DFT results

Q: What does ωB97X-D3(BJ) give for the transition state of the gas-phase abstraction Cu(iPr-amd) + CH3 → Cu(CH3CH(CH3)NC(CH2)NCH(CH3)CH3) + CH4 (doublet path; iPr-amd: N,N'-diisopropylacetamidinate)?
A: The d(C–H) of the breaking bond is 1.30 Å, the C-H Mayer bond order (breaking bond) is 0.55, the C-H distance (forming bond) is 1.39 Å and the Mayer's bond order for the nascent carbon-hydrogen bond is 0.51.

Task: estimate the ωB97X-D3(BJ) result for the transition state of the gas-phase abstraction Nb((CH3)3CN)(N(CH3)2)3 + H → Nb((CH3)3CN)(CH3NCH2)(N(CH3)2)2 + H2 (doublet reaction channel).
Answer: d(C–H) of the breaking bond 1.25 Å, C-H Mayer bond order (breaking bond) 0.63, forming-bond distance r(H–H) 1.09 Å and Mayer bond order of the forming H-H bond 0.32

Q: What does ωB97X-D3(BJ) give for the gas-phase abstraction Ru(EtCp)(dmpd) + CH3 → Ru(cyclo[C(CH2CH2)CHCHCHCH])(dmpd) + CH4 (dmpd: 2,4-dimethylpentadienyl)?
A: The r(C–H) of the reacting bond in the first reactant is 1.10 Å, the first-reactant Mayer bond order for the C–H bond that undergoes reaction is 0.97, the Hirshfeld charge q_Ru in reactant 1 is 0.34 e and the Hirshfeld partial charge on C at the reaction center of the first reactant is -0.12 e.

Q: What does ωB97X-D3(BJ) give for the reactant complex of the gas-phase abstraction Ru(CH2CHCHCH2)(PhEt) + CH3 → Ru(cyclo[C(CHCH3)CHCHCHCHCH])(CH2CHCHCH2) + CH4 (doublet; PhEt: ethylbenzene)?
A: The r_C–H (bond cleaved in the reaction) is 1.10 Å, the Mayer bond order of the C–H bond broken in the reaction is 0.94, the r(C–H) for the bond made in the reaction is 2.90 Å and the C-H MBO (bond formed on reaction) is 0.02.

Q: What does PBE0-D3(BJ) give for gaseous CH3NNH?
A: The r(C–H) is 1.09 Å, the r(C–N) is 1.45 Å, the N-N distance is 1.23 Å and the r(N–H) is 1.03 Å.

Task: estimate the ωB97X-D3(BJ) result for the transition state of the gas-phase abstraction Pt(CH3)2(cod) + CH3 → Pt(CH2)(CH3)(cod) + CH4 (doublet path; cod: 1,5-cyclooctadiene).
Answer: d(C–H) of the breaking bond 1.29 Å, C-H Mayer bond order (breaking bond) 0.58, C-H distance (forming bond) 1.42 Å and Mayer's bond order for the nascent carbon-hydrogen bond 0.46

Q: What does ωB97X-D3(BJ) give for the gas-phase oxidative-addition TS for Ru(CO)$_{4}$ + CH$_{4}$ → RuH(CH$_{3}$)(CO)$_{4}$ (singlet-state reaction)?
A: The d(C–H) of the breaking bond is 1.49 Å, the C-H Mayer bond order (breaking bond) is 0.35, the Ru-C distance (forming bond) is 2.30 Å, the Mayer's bond order for the nascent ruthenium-carbon bond is 0.59, the Ru-H distance (forming bond) is 1.64 Å and the Mayer's bond order for the nascent ruthenium-hydrogen bond is 0.64.

Task: estimate the ωB97X-D3(BJ) result for the transition state of the gas-phase abstraction Cu(iPr-amd) + OH → Cu(CH3CH(CH3)NC(CH2)NCH(CH3)CH3) + H2O (doublet path; iPr-amd: N,N'-diisopropylacetamidinate).
Answer: d(C–H) of the breaking bond 1.55 Å, C-H Mayer bond order (breaking bond) 0.45, O-H distance (forming bond) 1.19 Å and Mayer's bond order for the nascent oxygen-hydrogen bond 0.53

Q: What does ωB97X-D3(BJ) give for the transition state of the gas-phase abstraction Ir(acac)(CO)2 + OH → Ir(CH3C(O)CHC(CH2)O)(CO)2 + H2O (doublet path; acac: acetylacetonate)?
A: The d(C–H) of the breaking bond is 1.22 Å, the C-H Mayer bond order (breaking bond) is 0.67, the O-H distance (forming bond) is 1.31 Å and the Mayer's bond order for the nascent oxygen-hydrogen bond is 0.38.

Q: What does ωB97X-D3(BJ) give for the product complex of the gas-phase reaction Ru(C2H5)Cp(CO)2 + Si(O)(OSiH3)3 → Ru(C2H4)Cp(CO)2 + Si(OH)(OSiH3)3 (doublet; second reactant: a molecular model of a non-bridging oxygen, which is an Si-O radical; surface modeled: silica)?
A: The r_C–H (bond cleaved in the reaction) is 2.20 Å, the Mayer bond order of the C–H bond broken in the reaction is 0.10, the r(O–H) for the bond made in the reaction is 0.97 Å and the O-H MBO (bond formed on reaction) is 0.89.

Task: estimate the ωB97X-D3(BJ) result for the transition state of the gas-phase abstraction Ru(cymene)(chd) + OH → Ru(cyclo[C(CH(CH3)2)CHCHC(CH2)CHCH])(chd) + H2O (doublet path; chd: 1,3-cyclohexadiene, cymene: p-cymene).
Answer: d(C–H) of the breaking bond 1.43 Å, C-H Mayer bond order (breaking bond) 0.51, O-H distance (forming bond) 1.23 Å and Mayer's bond order for the nascent oxygen-hydrogen bond 0.46

Q: What does ωB97X-D3(BJ) give for the transition state of the gas-phase abstraction Ru(EtCp)(dmpd) + OH → Ru(cyclo[C(CH2CH2)CHCHCHCH])(dmpd) + H2O (doublet path; dmpd: 2,4-dimethylpentadienyl)?
A: The d(C–H) of the breaking bond is 1.23 Å, the C-H Mayer bond order (breaking bond) is 0.67, the O-H distance (forming bond) is 1.29 Å and the Mayer's bond order for the nascent oxygen-hydrogen bond is 0.41.

Task: estimate the ωB97X-D3(BJ) result for the gas-phase abstraction Ir(MeCp)(chd) + H → Ir(cyclo[C(CH2)CHCHCHCH])(chd) + H2 (chd: 1,3-cyclohexadiene).
Answer: r(C–H) of the reacting bond in the first reactant 1.10 Å, first-reactant Mayer bond order for the C–H bond that undergoes reaction 0.96, Hirshfeld charge q_Ir in reactant 1 0.15 e and Hirshfeld partial charge on C at the reaction center of the first reactant -0.11 e

Q: What does ωB97X-D3(BJ) give for the transition state of the gas-phase abstraction Ru(chd)(CO)3 + H → Ru(cyclo[CH2CHCHCHCHCH])(CO)3 + H2 (doublet path; chd: 1,3-cyclohexadiene)?
A: The d(C–H) of the breaking bond is 1.27 Å, the C-H Mayer bond order (breaking bond) is 0.57, the forming-bond distance r(H–H) is 1.02 Å and the Mayer bond order of the forming H-H bond is 0.40.

Task: estimate the ωB97X-D3(BJ) result for the transition state of the gas-phase abstraction Ir(MeCp)(chd) + H → Ir(cyclo[C(CH2)CHCHCHCH])(chd) + H2 (doublet path; chd: 1,3-cyclohexadiene).
Answer: d(C–H) of the breaking bond 1.31 Å, C-H Mayer bond order (breaking bond) 0.54, forming-bond distance r(H–H) 0.98 Å and Mayer bond order of the forming H-H bond 0.46

Task: estimate the ωB97X-D3(BJ) result for gaseous CHBr3⁻ (doublet, anion of: tribromomethane).
Answer: distance between C and H 1.080 Å, minimum C–Br distance between central atom and ligand 1.902 Å, maximum centre-to-ligand C–Br distance 2.712 Å, minimum Br-C-Br angle 114 degrees, max. bond angle Br-C-Br 115 degrees and Br-C-H bond angle (min.) 90 degrees

Task: estimate the ωB97X-D3(BJ) result for the transition state of the gas-phase abstraction Ti(N(CH3)2)3Cp + H → Ti(CH3NCH2)(N(CH3)2)2Cp + H2 (doublet reaction channel).
Answer: d(C–H) of the breaking bond 1.21 Å, C-H Mayer bond order (breaking bond) 0.71, forming-bond distance r(H–H) 1.19 Å and Mayer bond order of the forming H-H bond 0.23

Q: What does ωB97X-D3(BJ) give for the gas-phase abstraction Ru(CH2CHCHCH2)(PhEt) + CH3 → Ru(cyclo[C(CH2CH2)CHCHCHCHCH])(CH2CHCHCH2) + CH4 (PhEt: ethylbenzene)?
A: The r(C–H) of the reacting bond in the first reactant is 1.10 Å, the first-reactant Mayer bond order for the C–H bond that undergoes reaction is 0.97, the Hirshfeld charge q_Ru in reactant 1 is 0.32 e and the Hirshfeld partial charge on C at the reaction center of the first reactant is -0.12 e.

Q: What does ωB97X-D3(BJ) give for the transition state of the gas-phase abstraction Ni(acac)2 + H → Ni(CH3C(O)CHC(CH2)O)(acac) + H2 (quartet path; acac: acetylacetonate)?
A: The d(C–H) of the breaking bond is 1.32 Å, the C-H Mayer bond order (breaking bond) is 0.51, the forming-bond distance r(H–H) is 0.97 Å and the Mayer bond order of the forming H-H bond is 0.48.

Task: estimate the ωB97X-D3(BJ) result for the reactant complex of the gas-phase abstraction Ru(EtCp)2 + CH3 → Ru(cyclo[C(CHCH3)CHCHCHCH])(EtCp) + CH4 (S = 1/2).
Answer: r_C–H (bond cleaved in the reaction) 1.10 Å, Mayer bond order of the C–H bond broken in the reaction 0.93, r(C–H) for the bond made in the reaction 2.85 Å and C-H MBO (bond formed on reaction) 0.02

Q: What does ωB97X-D3(BJ) give for gaseous CH3 (name: methyl radical)?
A: The centre-to-ligand C–H distance is 1.081 Å and the H–C–H interatomic angle is 120 degrees.

Q: What does ωB97X-D3(BJ) give for the reactant complex of the gas-phase abstraction Ir(acac)(CO)2 + Cl → Ir(CH3C(O)CHC(CH2)O)(CO)2 + HCl (doublet; acac: acetylacetonate)?
A: The r_C–H (bond cleaved in the reaction) is 1.10 Å, the Mayer bond order of the C–H bond broken in the reaction is 0.95, the r(Cl–H) for the bond made in the reaction is 4.46 Å and the Cl-H MBO (bond formed on reaction) is 0.00.

Task: estimate the ωB97X-D3(BJ) result for the reactant complex of the gas-phase abstraction Nb((CH3)3CN)(N(CH3)2)3 + H → Nb(CH3C(CH2)(CH3)N)(N(CH3)2)3 + H2 (doublet).
Answer: r_C–H (bond cleaved in the reaction) 1.10 Å, Mayer bond order of the C–H bond broken in the reaction 0.96, interatomic distance for the H-H bond made in the reaction 2.99 Å and Mayer bond index for the H-H bond formed by the reaction 0.00

Q: What does ωB97X-D3(BJ) give for the transition state for the oxidative addition reaction PtCl2(CO) + CH4 → PtH(CH3)Cl2(CO) in the gas phase (reaction path with 2S+1 = 1)?
A: The d(C–H) of the breaking bond is 1.81 Å, the C-H Mayer bond order (breaking bond) is 0.20, the Pt-C distance (forming bond) is 2.07 Å, the Mayer's bond order for the nascent platinum-carbon bond is 0.75, the Pt-H distance (forming bond) is 1.53 Å and the Mayer's bond order for the nascent platinum-hydrogen bond is 0.80.